Computed values

formula & symmetry & system & functional & remark & substitutional energy [eV] \\
\hline
Ge1 N4 Si2 & P2$_1$/m & $\mathrm{C_{N}}$ defect (site 2 of 4), 1 out of 16 & PBE+D3 & doubtful: it includes the strain energy of another functional's geometry & 3.08 \\
TaMoS4 & P-6m2 & Bi substituting for Ta, 1 in 4 & PBE+D3(BJ) & - & 5.25 \\
InSb-I & - & $\mathrm{Sn_{In}}$ defect, 1 out of 16 & DFT (PBE) & doubtful & 0.36 \\
Al2 As5 Ga1 In2 & Cm & $\mathrm{Si_{As}}$ defect (next to 1 Al and 3 In), 1 out of 15 & MACE-MPA-0+D3(BJ) (machine-learned potential) & - & 1.31 \\